With rev-vdW-DF2, we obtain for the Al(CH3)3F/Ru(0001) adsorption system (remark: a bond is so stretched that an adsorbate may be little more than its pieces; a pose with a barely broken bond is lower; some starts fell apart, so it may be short-lived) a shortest bond from adsorbate Al to surface Ru of 2.56 Å, a shortest bond from adsorbate C to surface Ru of 2.20 Å, a shortest bond from adsorbate H to surface Ru of 1.88 Å, a shortest bond from adsorbate F to surface Ru of 2.32 Å, a Al-C bond length within the adsorbate of 1.96 Å and a C-H bond length within the adsorbate of 1.18 Å.